{"formula": "La2Rh4Sb3Y", "sg": "#115", "xc": "HSE03", "density of states N(E) averaged over approximately E_F ± 0.4 eV [states/eV per atom]": 0.604}
{"formula": "LuSi4Y3", "sg": "#8", "xc": "GGA-PBEsol", "density of states N(E) averaged over approximately E_F ± 0.4 eV [states/eV per atom]": 0.522, "G_VRH [GPa]": 70.23, "Hill-averaged Young's modulus [GPa]": 170.0, "maximum zone-centre vibrational frequency of the computational cell [cm-1]": 358.1, "alloy formation enthalpy from the Cmcm parent compounds YSi and LuSi [meV/atom]": 5.906, "isotropic Poisson ratio (VRH)": 0.210}
{"formula": "Al8Hf3Sc", "sg": "#156", "case": "neutral Hf vacancy (VHf) (next to 12 Al, 1 Hf and 3 Sc), pure-element reservoirs, 36-atom supercell", "xc": "LDA", "remark": "doubtful: it includes the strain energy of another functional's geometry", "formation energy E_f [eV]": 2.40}
{"formula": "Sc2CoSnO6", "sg": "R3", "case": "S substituting for O (site 1 of 2), 1 in 24", "xc": "HSE06", "remark": "doubtful: the cell isn't fully relaxed", "theoretical largest energy gap near the Fermi level [eV]": 3.971, "theoretical occupied-unoccupied gap [eV]": 3.971, "total magnetization of the cell [μ_B]": 12, "highest spin moment of any atom [μ_B]": 2.698}
{"formula": "Ba3O7Sr4", "sg": "#71", "case": "Pb replacing Sr (PbSr) (site 2 of 2), 1 out of 8", "xc": "HSE06", "substitution energy E_sub [eV]": 3.57}
{"formula": "Au2EuGe2", "sg": "#69", "xc": "GGA-PBEsol", "cell length a [Å]": 6.233, "lattice parameter b [Å]": 6.236, "unit-cell parameter c [Å]": 10.36, "mass density [g/cm3]": 11.40, "mean NN distance [Å]": 2.682, "mean bond length at the Au site for 4-fold coordination [Å]": 2.596}
{"formula": "CuSiY", "sg": "#194", "xc": "r²SCAN", "density of states N(E) averaged over approximately E_F ± 0.4 eV [states/eV per atom]": 0.415}
{"formula": "Ni2Ru5", "sg": "#166", "xc": "PET-MAD-S 1.6 (machine-learned potential)", "volume per atom [A^3/atom]": 12.8}
{"formula": "HfMg2Zn3 (101)", "sg": "#123", "case": "12.0 Å thick film", "xc": "rev-vdW-DF2", "work function φ [eV]": 4.15}
{"formula": "Cr2S4Te2Ti", "sg": "#8", "xc": "HISS", "theoretical energy gap [eV]": 0.00}
{"formula": "C2PS3Y6 (010)", "sg": "#12", "case": "11.3 Å thick film", "xc": "r²SCAN", "surface energy σ [J/m²]": 1.91}
{"formula": "Ti5Ru4Al", "sg": "P4/mmm", "xc": "MACE-MPA-0 (machine-learned potential)", "formation energy [eV atom⁻¹]": -0.67}
{"formula": "Mn2Ni3Ge", "sg": "R-3m", "xc": "HISS", "density of states N(E) averaged over approximately E_F ± 0.4 eV [states/eV per atom]": 0.258, "near-E_F spin polarization [%]": -28.24, "highest spin moment of any atom [μ_B]": 4.436}
{"formula": "FeF2 (iron difluoride)", "sg": "#12", "case": "(110) facet, 12.0 Å thick film", "xc": "HSE06", "remark": "not the ground state", "net spin moment [μB per atom]": 1.33}
{"formula": "Pt4S2Se3Te3", "case": "Bi replacing Te (BiTe) (site 1 of 3) in a sheet, 1 out of 6", "xc": "vdW-DF-cx", "remark": "doubtful: it includes the strain energy of another functional's geometry", "substitution energy E_sub [eV]": 0.09}
{"formula": "Ba2CoO6U", "sg": "#225", "case": "Ag replacing Co (AgCo), 1 out of 4", "xc": "GGA-PBEsol", "cell length a [Å]": 8.360, "average of the 6 shortest interatomic distances from the doping site [Å]": 2.219, "relative variation of the volume per atom [%]": 3.335}